Simulation summary

We ran GGA-PBE on Mn$_{6}$GaBi (P$\bar{6}$m2) and found that its N(E) within ~0.2 eV of E$_{F}$ is 0.930 states/eV per atom, its spin polarisation near the Fermi level is -3.60 % and its max. atomic spin moment m$_{s}$ is 1.900 μB.
When WMoGe$_{2}$Si$_{2}$ (P4mm) is calculated with SCAN, the N(E) within ~0.2 eV of E$_{F}$ is 0.090 states/eV per atom.